First-principles data

Calculations on ScHfN2 [P63/mmc] with r2SCAN yield a formation energy from the elements of -2.05 eV atom⁻¹.

With rev-vdW-DF2, we obtain for CSe$_{2}$Y$_{3}$ [P$\bar{3}$m1] a formation energy from the elements of -1.47 eV atom⁻¹.

Calculations on ZnGa2O4 [Imma] with r²SCAN+U yield a formation energy from the elements of -2.04 eV atom⁻¹.

Calculations on spinel Fe$_{2}$MnO$_{4}$ with r2SCAN yield a formation energy from the elements of -1.79 eV atom⁻¹. In the lab, it shows a formation enthalpy of -292.8 kcal/mol (spinel, 298 K, galvanic cell EMF).

Calculations on Ag$_{2}$GeHgS$_{2}$Te$_{2}$ [C2] with HSE06+D3 yield a formation energy from the elements of -0.18 eV atom⁻¹.

With r2SCAN, we obtain for AuInZr [F$\bar{4}$3m] a formation energy from the elements of -0.61 eV atom⁻¹.

Calculations on Ca2B [R-3m] (no spin) with r2SCAN yield a formation energy from the elements of 0.43 eV atom⁻¹.

Calculations on Ba$_{4}$O$_{9}$Ta$_{2}$ [P6$_{3}$/m] with r²SCANh yield a formation energy from the elements of -3.24 eV atom⁻¹.